{"formula": "N-on-C substitutional center near the interface of SiO₂ with the polar basal planes of 4H-SiC", "case": "depth 3.9 Å in the 4H-SiC, SiO₂ on Si-face (0001), interface 1", "xc": "HSE06", "remark": "one site in one model; one charge is only metastable; this method missed its lab check", "+1/0 trap level above the valence band edge of 4H-SiC [eV]": 3.29, "+1/-1 trap level above the valence band edge of 4H-SiC [eV]": 3.18}